[MACE-MPA-0 (machine-learned potential)] 3C-SiC [F-43m]: structural energy difference relative to the P63mc form = -1.26 meV per atom